Computed values

When orthorhombic ordered InOCl0.5Br0.5 (space group Pmm2) is calculated with HSE06+D3, the calculated E_g (direct) is 3.574 eV.
We ran CHGNet 0.3.0 (machine-learned potential) on tetragonal manganese(II) niobate (MnNb2O6) (space group P42/mnm) (remark: without LO-TO splitting) and found that its top zone-centre optical mode is 774 1/cm.
When trigonal Mn2FeCoNi2 (space group P3m1) is calculated with MEAM (force field), the volume per atom is 12 Å³ per atom.
We ran r2SCAN-L on orthorhombic Co3Pt2PdNi2 (space group Pmmm) and found that its magnetic moment per atom is 1.0 μB/atom.